gas-phase reaction Al(CH3CH(CH3)O)(CH3)2 + Si(OH)(OSiH3)3 → Al(CH3)2(OH) + Si(OSiH3)3(OCH(CH3)2), second reactant: a molecular model of a lone silanol; surface modeled: silica by collision-limit rate theory on ωB97M-V//ωB97X-D3(BJ) (remark: not checked against measurements; no saddle was found, and the real rate may be far lower) => log10 per-collision reaction probability (upper bound, 100 °C, high-pressure limit) -0.3, log10 per-collision reaction probability (upper bound, 200 °C, high-pressure limit) -0.4, log10 per-collision reaction probability (upper bound, 300 °C, high-pressure limit) -0.5, log10 per-collision reaction probability (upper bound, 400 °C, high-pressure limit) -0.6
the gas-phase protolysis Al(CH3)2Cl + (CH3)2NNH2 → Al(CH3N(CH3)NH)(CH3)2 + HCl by collision-limit rate theory on ωB97M-V//ωB97X-D3(BJ) (remark: this method missed its lab check on rates; no saddle was found, and the real rate may be far lower; the pair may be trapped as a complex) => log10 per-collision reaction probability (upper bound, 100 °C, high-pressure limit) -10.9, log10 per-collision reaction probability (upper bound, 200 °C, high-pressure limit) -8.9, log10 per-collision reaction probability (upper bound, 300 °C, high-pressure limit) -7.6, log10 per-collision reaction probability (upper bound, 400 °C, high-pressure limit) -6.7
the gas-phase protolysis CuCl + CH3CH(CH3)OH → Cu(CH3CH(CH3)O) + HCl by collision-limit rate theory on ωB97M-V//ωB97X-D3(BJ) (remark: this method missed its lab check on rates; no saddle was found, and the real rate may be far lower; the pair may be trapped as a complex) => log10 per-collision reaction probability (upper bound, 100 °C, high-pressure limit) -17.8, log10 per-collision reaction probability (upper bound, 200 °C, high-pressure limit) -14.3, log10 per-collision reaction probability (upper bound, 300 °C, high-pressure limit) -11.9, log10 per-collision reaction probability (upper bound, 400 °C, high-pressure limit) -10.3
gas-phase ligand exchange ScCp3 + AlH3 → ScHCp2 + AlH2Cp by collision-limit rate theory on ωB97M-V//ωB97X-D3(BJ) (remark: not checked against measurements; no saddle was found, and the real rate may be far lower; the pair may be trapped as a complex) => log10 per-collision reaction probability (upper bound, 100 °C, high-pressure limit) -0.9, log10 per-collision reaction probability (upper bound, 200 °C, high-pressure limit) -0.3, log10 per-collision reaction probability (upper bound, 300 °C, high-pressure limit) -0.1, log10 per-collision reaction probability (upper bound, 400 °C, high-pressure limit) -0.1
protonolysis reaction ScCl3(g) + HI(g) → ScCl2I(g) + HCl(g) by collision-limit rate theory on ωB97M-V//ωB97X-D3(BJ) (remark: this method missed its lab check on rates; no saddle was found, and the real rate may be far lower) => log10 per-collision reaction probability (upper bound, 100 °C, high-pressure limit) -1.4, log10 per-collision reaction probability (upper bound, 200 °C, high-pressure limit) -1.1, log10 per-collision reaction probability (upper bound, 300 °C, high-pressure limit) -0.9, log10 per-collision reaction probability (upper bound, 400 °C, high-pressure limit) -0.7
bimolecular gas-phase exchange AlCl3 + AlI3 → AlCl2I + AlClI2 by ωB97M-V//ωB97X-D3(BJ) (remark: not checked against measurements; no saddle was found, and the real rate may be far lower) => log10 per-collision reaction probability (upper bound, 100 °C, high-pressure limit) -0.1, log10 per-collision reaction probability (upper bound, 200 °C, high-pressure limit) -0.1
bimolecular gas-phase exchange Co(CH2CHCH2)(CO)3 + Al(CH3)2Cl → CoCl(CO)3 + Al(CH2CHCH2)(CH3)2 by collision-limit rate theory on ωB97M-V//ωB97X-D3(BJ) (remark: not checked against measurements; no saddle was found, and the real rate may be far lower; needs a change of spin, so may be far slower) => log10 of an upper bound on the reaction probability per collision (100 °C, triplet path, high-pressure limit) -8.2, log10 of an upper bound on the reaction probability per collision (200 °C, triplet path, high-pressure limit) -6.0, log10 of an upper bound on the reaction probability per collision (300 °C, triplet path, high-pressure limit) -4.6, log10 of an upper bound on the reaction probability per collision (400 °C, triplet path, high-pressure limit) -3.6
the gas-phase ligand exchange ScCl3 + Si2H6 → ScHCl2 + SiH3SiH2Cl by collision-limit rate theory on ωB97M-V//ωB97X-D3(BJ) (remark: not checked against measurements; no saddle was found, and the real rate may be far lower) => log10 per-collision reaction probability (upper bound, 100 °C, high-pressure limit) -16.6, log10 per-collision reaction probability (upper bound, 200 °C, high-pressure limit) -12.8, log10 per-collision reaction probability (upper bound, 300 °C, high-pressure limit) -10.3, log10 per-collision reaction probability (upper bound, 400 °C, high-pressure limit) -8.5
protonolysis reaction CuI(g) + HCOOH(g) → Cu(HCOO)(g) + HI(g) by collision-limit rate theory on ωB97M-V//ωB97X-D3(BJ) (remark: this method missed its lab check on rates; no saddle was found, and the real rate may be far lower) => log10 per-collision reaction probability (upper bound, 100 °C, high-pressure limit) -12.2, log10 per-collision reaction probability (upper bound, 200 °C, high-pressure limit) -9.7, log10 per-collision reaction probability (upper bound, 300 °C, high-pressure limit) -8.1, log10 per-collision reaction probability (upper bound, 400 °C, high-pressure limit) -7.0
the gas-phase ligand exchange Al(CH3CH(CH3)O)(CH3)2 + AlH3 → AlH(CH3CH(CH3)O)(CH3) + AlH2(CH3) by collision-limit rate theory on ωB97M-V//ωB97X-D3(BJ) (remark: not checked against measurements; no saddle was found, and the real rate may be far lower; the pair may be trapped as a complex) => log10 per-collision reaction probability (upper bound, 100 °C, high-pressure limit) -0.1, log10 per-collision reaction probability (upper bound, 200 °C, high-pressure limit) -0.1, log10 per-collision reaction probability (upper bound, 300 °C, high-pressure limit) -0.1, log10 per-collision reaction probability (upper bound, 400 °C, high-pressure limit) -0.1
the gas-phase ligand exchange ScCl3 + Al(C2H5)3 → Sc(C2H5)Cl2 + Al(C2H5)2Cl by collision-limit rate theory on ωB97M-V//ωB97X-D3(BJ) (remark: not checked against measurements; no saddle was found, and the real rate may be far lower; the pair may be trapped as a complex) => log10 per-collision reaction probability (upper bound, 100 °C, high-pressure limit) -1.9, log10 per-collision reaction probability (upper bound, 200 °C, high-pressure limit) -1.3, log10 per-collision reaction probability (upper bound, 300 °C, high-pressure limit) -1.0, log10 per-collision reaction probability (upper bound, 400 °C, high-pressure limit) -0.7
bimolecular gas-phase exchange ScCl3 + AlH(CH3)2 → ScHCl2 + Al(CH3)2Cl by collision-limit rate theory on ωB97M-V//ωB97X-D3(BJ) (remark: not checked against measurements; no saddle was found, and the real rate may be far lower; the pair may be trapped as a complex) => log10 per-collision reaction probability (upper bound, 100 °C, high-pressure limit) -5.3, log10 per-collision reaction probability (upper bound, 200 °C, high-pressure limit) -4.0, log10 per-collision reaction probability (upper bound, 300 °C, high-pressure limit) -3.1, log10 per-collision reaction probability (upper bound, 400 °C, high-pressure limit) -2.5